First-principles data

| formula | symmetry | system | method | total magnetic moment per atom [μ_B/atom] |
|---|---|---|---|---|
| TiMn2Ga3 | Cmmm | - | GGA-PBEsol | 0.8 |
| TiRb2F5 | Immm, no. 71 | (010) surface plane, 9.5 Å slab | r²SCAN+D3(BJ)-ATM | 0.1 |